Crystal; Space group; System; Method; Lattice constant a [Å]; Lattice constant c [Å]; Density [g/cm³]; Mean distance to the nearest neighbour [Å]; Shortest distance from S to its first shell of neighbours [Å]; Longest distance from S to its first shell of neighbours [Å]
Pb7S5Se2; R-3m; under an applied pressure of 6 GPa; DFT-r2SCAN; 4.142; 70.97; 8.355; 2.922; 2.904; 2.909